hexagonal KNaTe (No. 194) / r²SCAN, of the electrons alone, at long wavelengths / optical birefringence 0.046 / index of refraction 2.041
monoclinic potassium zirconium fluoride (K<sub>2</sub>ZrF<sub>6</sub>) (No. 15) / r²SCAN, of the electrons alone, at long wavelengths / optical birefringence 0.031 / index of refraction 1.508 [observed: refractive index = 1.466 (monoclinic, at 589 nm)]
orthorhombic lithium metagermanate (Li<sub>2</sub>GeO<sub>3</sub>) (No. 36) / HSE06, of the electrons alone, at long wavelengths / optical birefringence 0.031 / index of refraction 1.660 [observed: refractive index = 1.73 (orthorhombic, at 589 nm, single value)]